## pristine monoclinic ZrO2(-111), Cl atom (in Cl3Si; bonded to Si, and to Zr of the surface; Cl-Si 2.26 Å, Cl-surface Zr 2.66 Å) of the adsorbed product of the step SiCl3* → SiCl2* + Cl* (earlier: Si2Cl6 dissociates at its bond to SiCl3; SiCl3 = trichlorosilyl), surface coverage 0.75 nm⁻²
HSE06 ΔSCF on r2SCAN+rVV10 geometries results
remark: its lab check passed, but had no case like this; the product may have lower forms
Cl 2p3/2 core-level binding energy (CLBE, from the surface's pre-adsorption vacuum level, aligned to one measured peak): 204.11 eV

## hydroxylated wurtzite ZnO(0001) surface with 5.6 OH per nm² in bridge sites, Cl atom (bonded to Si, and to Zn of the surface) of intact adsorbed SiH2Cl2, surface coverage 0.92 nm⁻²
PBEsol ΔSCF on r2SCAN+rVV10 geometries results
remark: its lab check passed, but had no case like this; the slab has an unscreened polarization field; the slab's own field lowers the top's lines by roughly 0.2 eV against the substrate's; at best metastable, as a reacted form is lower; a bond of the surface opens
Cl 2p3/2 core-level binding energy (CLBE, from the surface's pre-adsorption vacuum level, aligned to one measured peak): 203.04 eV

## model structure 2 for the SiO2-on-Si(001) system, added Cl atom (bonded to 1 Si at 2.04 Å; 0.5 Å into the amorphous SiO2 from the interface) at a regular Si-Si bond with added Cl (charge 0; spin moment 1 μB; 1.0 Å into the Si from the interface) in a stack
PBEsol ΔSCF on HSE06 geometries results
remark: atoms' shifts narrowly missed their lab check; one small model of the interface; the mean of any spin-split line; the named bond stays whole, and another breaks
Cl 2p3/2 peak position in binding energy (zero at the Si VBM, one-point experimental calibration): 199.13 eV

## (2×1)-reconstructed Si(100) surface with one Si–OH and one Si–H per dimer, all Si–OH on the same side of the row, Cl atom (bonded to Al; one of 2 alike) of intact adsorbed AlMeCl2, surface coverage 0.85 nm⁻²
PBEsol ΔSCF on r2SCAN+rVV10 geometries results
remark: its lab check passed, but had no case like this; the surface is metastable, as it has a lower form
Cl 2p3/2 core-level binding energy (CLBE, from the surface's pre-adsorption vacuum level, aligned to one measured peak): 203.27 eV

## pristine monoclinic HfO2(-111), Cl atom (in Cl3Si; bonded to Si, and to Hf of the surface) of the adsorbed product of the step SiCl4 → SiCl3* + Cl*, surface coverage 0.76 nm⁻²
PBEsol ΔSCF on r2SCAN+rVV10 geometries results
remark: its lab check passed, but had no case like this; the product may have lower forms
Cl 2p3/2 core-level binding energy (CLBE, from the surface's pre-adsorption vacuum level, aligned to one measured peak): 205.57 eV

## amorphous HfO2 on monolayer MoS2, added Cl atom (bonded to 3 Mo at 2.47 to 2.75 Å; 1.4 Å into the monolayer MoS2 from the interface) at Cl on S's site with added H (charge +1; spin moment 1 μB; 0.6 Å into the monolayer MoS2 from the interface) in a stack
HSE06 ΔSCF on HSE06+D3(BJ) geometries results
remark: atoms' shifts narrowly missed their lab check; one small model of the interface; the mean of any spin-split line
Cl 2p3/2 binding energy referenced to the valence band maximum of monolayer MoS2, single-line calibrated: 198.13 eV

## bare (111) slab of bixbyite-phase In2O3, Cl atom (bonded to 2 In of the surface) of reacted SiCl4 (split into Cl3Si (on O) and Cl (on In)), surface coverage 0.56 nm⁻²
PBEsol ΔSCF on r2SCAN+rVV10 geometries results
remark: its lab check passed, but had no case like this; other products may be lower
Cl 2p3/2 core-level binding energy (CLBE, from the surface's pre-adsorption vacuum level, aligned to one measured peak): 203.39 eV

## bare Ni(111) surface, Cl atom (in Cl4Mo; bonded to Mo, and to 2 Ni of the surface; one of 2 alike) of the adsorbed product of the step MoCl5 → MoCl4* + Cl*, surface coverage 1.20 nm⁻²
PBEsol ΔSCF on r2SCAN+rVV10 geometries results
remark: its lab check passed, but had no case like this; the product may have lower forms
Cl 2p3/2 core-level binding energy relative to EF (calibrated against one experimental peak): 198.59 eV

## clean (101)-oriented anatase-type TiO2 surface, Cl atom (bonded to Hf) of intact adsorbed HfCl4, surface coverage 0.86 nm⁻²
HSE06 ΔSCF on r2SCAN+rVV10 geometries results
remark: its lab check passed, but had no case like this
Cl 2p3/2 core-level binding energy (CLBE, from the surface's pre-adsorption vacuum level, aligned to one measured peak): 203.48 eV

## bare, unpassivated (111) Cu2O, Cl atom (in CH3AlCl; bonded to Al, and to Cu of the surface) of reacted AlMe2Cl (split into CH3AlCl (on Cu and O) and CH3O (with O from the slab, with no bond to the surface)), surface coverage 0.81 nm⁻²
HSE06 ΔSCF on r2SCAN+rVV10 geometries results
remark: its lab check passed, but had no case like this; another termination may be more stable; the surface is metastable, as it has a lower form; other products may be lower
Cl 2p3/2 core-level binding energy (CLBE, from the surface's pre-adsorption vacuum level, aligned to one measured peak): 204.92 eV

## Si-terminated bare CoSi2(111) surface (outermost trilayer Si-Co-Si), Cl atom (bonded to Si and Co of the surface) of reacted GaCl3 (split into Cl2Ga (on Co and Si) and Cl (on Co and Si)), surface coverage 0.91 nm⁻²
r2SCAN ΔSCF on r2SCAN+rVV10 geometries results
remark: its lab check passed, but had no case like this; other products may be lower
Cl 2p3/2 core-level binding energy relative to EF (calibrated against one experimental peak): 198.78 eV

## Mo(110)-(2×1) with 0.5 ML of O in threefold hollow sites, Cl atom (bonded to W, and to 2 Mo of the surface) of intact adsorbed WCl5, surface coverage 0.89 nm⁻²
RPBE ΔSCF on r2SCAN+rVV10 geometries results
remark: its lab check passed, but had no case like this; partly dissociated, with a bond stretched by over 18%; at best metastable, as a reacted form is lower
Cl 2p3/2 core-level binding energy relative to EF (calibrated against one experimental peak): 198.74 eV

## symmetrically dimerized bare diamond(100)(2×1) surface, Cl atom (bonded to Hf; Cl-Hf 2.31 Å; one of 2 alike) of intact adsorbed HfCl4, surface coverage 0.99 nm⁻²
PBEsol ΔSCF on r2SCAN+rVV10 geometries results
remark: its lab check passed, but had no case like this; a lower magnetic state wasn't used
Cl 2p3/2 core-level binding energy (CLBE, from the surface's pre-adsorption vacuum level, aligned to one measured peak): 204.71 eV

## Cl/Si0.5Ge0.5(100)-(2×1) with two Cl per dimer, one on each atom, surface Cl atom (bonded to Ge, and to Al of the adsorbate; 0.1 Å above the adsorbate-free surface's top heavy atom) beside reacted AlMe2Cl (split into CH3AlCl2 (with Cl from the slab, on Cl) and CH3 (on Si)), surface coverage 0.82 nm⁻²
HSE06 ΔSCF on r2SCAN+rVV10 geometries results
remark: its lab check passed, but had no case like this; one random arrangement of the alloy; other products may be lower
Cl 2p3/2 core-level binding energy (CLBE, from the surface's pre-adsorption vacuum level, aligned to one measured peak): 205.09 eV

## bare Cu(111) surface, Cl atom (bonded to 3 Cu of the surface) of the adsorbed product of the step TaCl5 → TaCl4* + Cl*, surface coverage 1.14 nm⁻²
PBEsol ΔSCF on r2SCAN+rVV10 geometries results
remark: its lab check passed, but had no case like this; the product may have lower forms
Cl 2p3/2 core-level binding energy relative to EF (calibrated against one experimental peak): 198.37 eV

## bare, unpassivated (110) In0.5Ga0.5As, Cl atom (bonded to Hf, and to In of the surface) of intact adsorbed HfCl4, surface coverage 0.69 nm⁻²
r2SCAN ΔSCF on r2SCAN+rVV10 geometries results
remark: its lab check passed, but had no case like this; the alloy is an ordered stand-in
Cl 2p3/2 core-level binding energy (CLBE, from the surface's pre-adsorption vacuum level, aligned to one measured peak): 204.26 eV

## clean c-TaN(100) with a distorted structure, Cl atom (bonded to Ta, and to Ta of the surface; one of 4 alike) of intact adsorbed TaCl5, surface coverage 0.65 nm⁻²
RPBE ΔSCF on r2SCAN+rVV10 geometries results
remark: its lab check passed, but had no case like this; the thin slab distorts; the surface is metastable, as it has a lower form; the slab is probably too thin, so it may be 0.4 eV off
Cl 2p3/2 core-level binding energy relative to EF (calibrated against one experimental peak): 199.43 eV

## GaN(0001) with 0.75 ML OH and 0.25 ML H2O together capping every top Ga atom, Cl atom (bonded to Ga of the surface; accepting an H bond from O) of reacted SiMe3Cl (split into C3H10OSi (with OH from the slab, with no bond to the surface) and Cl (on Ga)), surface coverage 0.95 nm⁻²
PBEsol ΔSCF on r2SCAN+rVV10 geometries results
remark: its lab check passed, but had no case like this; the slab has an unscreened polarization field; the surface is metastable, as it has a lower form; the slab's own field lowers the top's lines by roughly 0.2 eV against the substrate's; other products may be lower
Cl 2p3/2 core-level binding energy (CLBE, from the surface's pre-adsorption vacuum level, aligned to one measured peak): 203.50 eV

## bare Rh(111) surface, Cl atom (bonded to 3 Rh of the surface; one of 2 alike) of reacted WOCl4 (split into Cl2OW (on Rh) and 2 × Cl (on Rh)), surface coverage 1.01 nm⁻²
r2SCAN ΔSCF on r2SCAN+rVV10 geometries results
remark: its lab check passed, but had no case like this; other products may be lower
Cl 2p3/2 core-level binding energy relative to EF (calibrated against one experimental peak): 198.56 eV

## bare Ta(110), Cl atom (in BCl2; bonded to B, and to 3 Ta of the surface) of the adsorbed product of the step BCl3 → BCl2* + Cl*, coverage 0.81 per nm²
r2SCAN ΔSCF on r2SCAN+rVV10 geometries results
remark: its lab check passed, but had no case like this; the product may have lower forms
Cl 2p3/2 core-level binding energy relative to EF (calibrated against one experimental peak): 200.19 eV

## (2×1)-reconstructed Ge(100) surface with one Ge–OH and one Ge–H per dimer, all Ge–OH on the same side of the row, Cl atom (in Cl2HSi; bonded to Si; one of 2 alike) of reacted SiH2Cl2 (split into Cl2H2OSi (with OH from the slab, with no bond to the surface) and H (on Ge)), surface coverage 0.78 nm⁻²
HSE06 ΔSCF on r2SCAN+rVV10 geometries results
remark: its lab check passed, but had no case like this; other products may be lower
Cl 2p3/2 core-level binding energy (CLBE, from the surface's pre-adsorption vacuum level, aligned to one measured peak): 204.93 eV

## bare 4H-SiC(11-20), Cl atom (bonded to Si of the surface) of reacted SiH2Cl2 (split into ClH2Si (on C and Si) and Cl (on Si)), coverage 0.93 per nm²
HSE06 ΔSCF on r2SCAN+rVV10 geometries results
remark: its lab check passed, but had no case like this; other products may be lower
Cl 2p3/2 core-level binding energy (CLBE, from the surface's pre-adsorption vacuum level, aligned to one measured peak): 204.22 eV

## hydroxylated hexagonal La2O3(0001), with 10.0 OH per nm², Cl atom (in Cl5Si2; bonded to Si; accepting an H bond from O; one of 4 alike) of the adsorbed product of the step O-H* + Si2Cl6 → O-Si(SiCl3)Cl2* + HCl (SiCl3 = trichlorosilyl), coverage 0.83 per nm²
HSE06 ΔSCF on r2SCAN+rVV10 geometries results
remark: its lab check passed, but had no case like this; one of several forms of this termination; the surface is metastable, as it has a lower form; the product may have lower forms; a little less sure, as it converged slowly
Cl 2p3/2 core-level binding energy (CLBE, from the surface's pre-adsorption vacuum level, aligned to one measured peak): 203.11 eV

## bare Co(0001), Cl atom (bonded to 3 Co of the surface; one of 2 alike) of the adsorbed product of the step SiH2Cl* → SiH2* + Cl* (earlier: SiH2Cl2 dissociates at its bond to Cl), coverage 1.19 per nm²
RPBE ΔSCF on r2SCAN+rVV10 geometries results
remark: its lab check passed, but had no case like this; the product may have lower forms
Cl 2p3/2 core-level binding energy relative to EF (calibrated against one experimental peak): 198.65 eV

## Ru(0001), with a quarter layer of O in hcp hollows (2×2), Cl atom (bonded to Ge, and to Ru of the surface) of intact adsorbed GeCl4, coverage 0.99 per nm²
r2SCAN ΔSCF on r2SCAN+rVV10 geometries results
remark: its lab check passed, but had no case like this; at best metastable, as a reacted form is lower
Cl 2p3/2 core-level binding energy relative to EF (calibrated against one experimental peak): 199.58 eV

## bare Ir(111) surface, Cl atom (bonded to W; Cl-W 2.31 Å) of intact adsorbed WCl6, surface coverage 0.98 nm⁻²
RPBE ΔSCF on r2SCAN+rVV10 geometries results
remark: its lab check passed, but had no case like this; at best metastable, as a reacted form is lower
Cl 2p3/2 core-level binding energy relative to EF (calibrated against one experimental peak): 197.94 eV

## α-cristobalite SiO2(101) with 4.9 single silanols per nm², Cl atom (in C6H18ClInSbSi2; bonded to In; accepting an H bond from O) of the adsorbed product of the step O-InCl2* + Sb(SiMe3)3 → O-InCl(Sb(SiMe3)2)* + SiMe3Cl (earlier: InCl3 monomer binds at O-H and loses Cl as HCl), coverage 0.61 per nm²
r2SCAN ΔSCF on r2SCAN+rVV10 geometries results
remark: its lab check passed, but had no case like this; the product may have lower forms; less sure, as electrons probably drifted into a level that the hole pulls down
Cl 2p3/2 core-level binding energy (CLBE, from the surface's pre-adsorption vacuum level, aligned to one measured peak): 204.39 eV

## NH-terminated TiN(111) (1 ML of NH on the sites of the next N layer), Cl atom (bonded to Al; accepting 2 H bonds from N) of intact adsorbed AlMe2Cl, surface coverage 1.08 nm⁻²
r2SCAN ΔSCF on r2SCAN+rVV10 geometries results
remark: its lab check passed, but had no case like this; an idealized termination; a bond of the surface opens; the hole is probably overscreened in this small cell
Cl 2p3/2 core-level binding energy relative to EF (calibrated against one experimental peak): 198.84 eV

## bare β-Ga2O3 (010) surface, Cl atom (in AlCl2; bonded to Al) of reacted AlCl3 (split into AlCl2 (on Ga and O) and Cl (on Ga)), surface coverage 0.73 nm⁻²
HSE06 ΔSCF on r2SCAN+rVV10 geometries results
remark: its lab check passed, but had no case like this; the surface is metastable, as it has a lower form; other products may be lower
Cl 2p3/2 core-level binding energy (CLBE, from the surface's pre-adsorption vacuum level, aligned to one measured peak): 204.98 eV

## bare β-Si3N4 (10-10) surface, Cl atom (bonded to Hf; one of 2 alike) of intact adsorbed HfCl4, surface coverage 0.76 nm⁻²
r2SCAN ΔSCF on r2SCAN+rVV10 geometries results
remark: its lab check passed, but had no case like this; partly dissociated, with a bond stretched by over 18%; at best metastable, as a reacted form is lower
Cl 2p3/2 core-level binding energy (CLBE, from the surface's pre-adsorption vacuum level, aligned to one measured peak): 205.09 eV

## bare (111) slab of bixbyite-phase Y2O3, Cl atom (in Cl3Hf; bonded to Hf) of reacted HfCl4 (split into Cl3Hf (on O and Y) and Cl (on Y)), surface coverage 0.52 nm⁻²
HSE06 ΔSCF on r2SCAN+rVV10 geometries results
remark: its lab check passed, but had no case like this; other products may be lower
Cl 2p3/2 core-level binding energy (CLBE, from the surface's pre-adsorption vacuum level, aligned to one measured peak): 202.60 eV

## F-covered AlN(0001) (3 F per 4 topmost Al), Cl atom (bonded to Al, and to Al of the surface; Cl-Al 2.39 Å, Cl-surface Al 2.24 Å) of intact adsorbed AlCl3, surface coverage 1.00 nm⁻²
HSE06 ΔSCF on r2SCAN+rVV10 geometries results
remark: its lab check passed, but had no case like this; the slab has an unscreened polarization field; partly dissociated, with a bond stretched by over 18%; the slab's own field lowers the top's lines by roughly 0.55 eV against the substrate's; at best metastable, as a reacted form is lower; a bond of the surface opens
Cl 2p3/2 core-level binding energy (CLBE, from the surface's pre-adsorption vacuum level, aligned to one measured peak): 205.71 eV